{"compound": "diamond(111), with one H on each top C atom, after replacing 1.1 H per nm² by Cl", "system": "reaction H(surface) + HCl(g) → Cl(surface) + H2(g), 0.88 nm² surface cell", "method": "r²SCAN+rVV10", "remark": "this method missed its lab check on metals", "average ΔE of reaction over the coverage range from zero to the present coverage [eV]": 0.60}
{"compound": "L1₂ Al3Sc Σ3 (112)[1-10] symmetric tilt grain boundary with Ru replacing Sc", "system": "1.22 at/nm² of solute", "method": "r²SCAN", "smallest distance between an ruthenium atom and any aluminum atom [angstrom]": 2.56, "grain boundary expansion relative to the clean boundary, measured along the boundary normal [angstrom]": -0.14}
{"compound": "α-cristobalite SiO2(101) at a hydroxyl coverage of 4.9 nm⁻² (one OH per silanol Si)", "system": "reaction O-TiBr3* + H2O → O-TiBr2(OH)* + HBr (co-reactant's ligand exchange; following O-H* + TiBr4 → O-TiBr3* + HBr; the grafted Ti is bonded to one O of the surface), 1.63 nm² supercell", "method": "HSE06-D3(BJ)//r²SCAN+rVV10 with a ωB97M-V cluster correction", "remark": "r2SCAN+rVV10 missed its lab check on barriers", "ΔE‡ relative to the adsorbed reactants [eV]": 1.09, "energy of the activated complex with the isolated reactants taken as zero [eV]": 0.05, "Ea,rev (from adsorbed products) [eV]": 0.42, "overall barrier Eb (biggest climb from any state to a downstream state, up to and including desorption) [eV]": 1.09}
{"compound": "monoclinic HfO2", "space_group": "P21/c", "system": "Ta on Hf's site next to interstitial H, net spin 1 μB at charge +1 and 0 μB at charge 0, in a metastable form at charge +1", "method": "HSE", "remark": "one charge is never the lowest (negative U); a lower electronic state was found; one vibration describes it poorly; such barriers missed their lab check, and real ones can be far lower", "classical barrier for electron capture at charge state +1 (configuration-coordinate diagram) [eV]": 0.17, "Marcus activation energy for electron capture by the defect in charge state +1 [eV]": 0.00}
{"compound": "IrO2", "space_group": "P42/mnm", "system": "added Sn atom, having taken the site of one Ir, which it pushed off", "method": "r²SCAN", "net Bader charge of tin [e]": 2.59, "Sn magnetic moment [μB]": 0, "relaxation volume [Å^3]": 18.0, "closest Sn-O contact [angstrom]": 1.96}
{"compound": "MgZn3Se4", "space_group": "P-43m", "system": "As on Se's site, an ordered alloy", "method": "DD-RSH-CAM", "remark": "this method missed its lab check", "(+/0) thermodynamic transition level above the valence band edge [eV]": 0.73, "(+/0) thermodynamic transition level below the conduction band edge [eV]": 2.64, "(0/-) thermodynamic transition level above the valence band edge [eV]": 1.31, "(0/-) thermodynamic transition level below the conduction band edge [eV]": 2.06}
{"compound": "hydroxylated (0001) surface of hexagonal La2O3 with 10.0 OH groups per nm²", "system": "C atom (in C8H24N4Ta; bonded to 3 H and N; one of 8 alike) of the adsorbed product of the step O-H* + Ta(NMe2)5 → O-Ta(NMe2)4* + HNMe2, at a coverage of 0.83/nm²", "method": "r²SCAN ΔSCF on r²SCAN+rVV10 geometries", "remark": "its lab check passed, but had no case like this; one of several forms of this termination; the surface is metastable, as it has a lower form; the product may have lower forms; a little less sure, as it converged slowly", "C 1s binding energy (referenced to the vacuum level of the adsorbate-free surface, calibrated to one measured line) [eV]": 289.34}
{"compound": "a-Ta2O5 with 4.7 OH/nm²", "system": "reaction O-Zr(NEtMe)3* + H2O → O-Zr(NEtMe)2(OH)* + HNEtMe (co-reactant's ligand exchange; following O-H* + Zr(NEtMe)4 → O-Zr(NEtMe)3* + HNEtMe; the grafted Zr is bonded to one O and one OH of the surface), 1.27 nm² surface cell", "method": "rev-vdW-DF2//r²SCAN+rVV10", "remark": "r2SCAN+rVV10 missed its lab check on barriers; a barrierless path may exist; a higher saddle may lie on the way; a lower path may exist; one patch of a glass that a learned potential made; other bonds change too; the saddle covers only a later part of the step; the saddle covers only part of the step", "activation energy of the reverse reaction starting from the adsorbed products [eV]": 0.11}
{"compound": "amorphous Ga-Zn oxide (Ga:Zn = 1:5)", "system": "O atom (bonded to 3 Ga; 2.86 Å from the defect) at an O vacancy (charge 0; the missing O was bonded to 1 Ga and 3 Zn; nearest metals Ga at 1.6 Å, Zn at 1.7 Å, Zn at 2.6 Å, Zn at 2.8 Å and Ga at 3.2 Å)", "method": "r²SCAN", "remark": "such values missed their lab check; a learned potential made the glass", "oxygen-17 quadrupolar coupling C_Q [MHz]": 5.52, "asymmetry parameter η of the electric field gradient tensor": 0.47}
{"compound": "ferroelectric orthorhombic (Pca2_1) Hf0.5Zr0.5O2(111) sandwiched between short-circuited Ir(111) electrodes", "system": "6 cation planes thick, ordered alloy, fcc Ir strained to fit the film, abrupt single-domain model, polarization counted from cubic fluorite, with 1 O removed for each outermost cation at its top interface", "method": "TASK on r²SCAN+rVV10 geometries", "remark": "not checked against measurements", "change in mean electron barrier of both interfaces on polarization reversal (Pup − P_down) [eV]": -0.29}
{"compound": "gaseous Si(OMe)3(dmp)", "system": "name: (3-dimethylaminopropyl)trimethoxysilane", "method": "binary-encounter-Bethe (BEB) theory on Hartree-Fock orbitals with an ωB97M-V threshold", "remark": "this method missed its lab check", "maximum total electron ionization cross section σ_max [Å²]": 30.6}
{"compound": "SiO2 film on (1-100)-oriented 4H-SiC", "system": "Si atom (bonded to 3 O at 1.65 to 1.72 Å; 1.5 Å from the defect's centre; 5.5 Å into the amorphous SiO2 from the interface) at an O vacancy (charge 0; 4.6 Å into the amorphous SiO2 from the interface) in a stack", "method": "PBEsol ΔSCF on HSE06 geometries", "remark": "atoms' shifts narrowly missed their lab check; one small model of the interface; the frozen core made Si's shifts 12% too large in test molecules", "Si 2p binding energy shift with respect to the same atom without the defect [eV]": -0.94, "initial-state Si 2p binding energy shift relative to the same atom in the defect-free structure [eV]": -0.05, "Si 2p chemical shift due to final-state effects, relative to the same atom in the defect-free system [eV]": -0.89}